Simulation summary

Calculations on intermetallic CoNiPd4 (Cmmm) with r2SCAN meta-GGA yield an interband part of Im ε(ω) at a photon energy of 0.5 eV of 68, an interband part of Im ε(ω) at a photon energy of 0.75 eV of 46, an interband part of Im ε(ω) at a photon energy of 1 eV of 43, an interband part of Im ε(ω) at a photon energy of 1.25 eV of 40, an interband part of Im ε(ω) at a photon energy of 1.5 eV of 33 and an interband part of Im ε(ω) at a photon energy of 2 eV of 22.
With r2SCAN meta-GGA, we obtain for BaGe6 (barium germanide) (Cmcm) an interband part of Im ε(ω) at a photon energy of 0.5 eV of 20, an interband part of Im ε(ω) at a photon energy of 0.75 eV of 9.5, an interband part of Im ε(ω) at a photon energy of 1 eV of 11, an interband part of Im ε(ω) at a photon energy of 1.25 eV of 10, an interband part of Im ε(ω) at a photon energy of 1.5 eV of 11 and an interband part of Im ε(ω) at a photon energy of 2 eV of 22.